| Crystal | Space group | Functional | Remark | Excess enthalpy over a mechanical mixture of I4122 CdAs2 and I4122 CdP2 [meV/atom] |
|---|---|---|---|---|
| Cd4As3P5 | P2 | AM05 | - | 18.97 |
| monoclinic Cd2AsP3 | #5 | HSE06 hybrid DFT | doubtful: it includes the strain energy of another functional's geometry | 12.22 |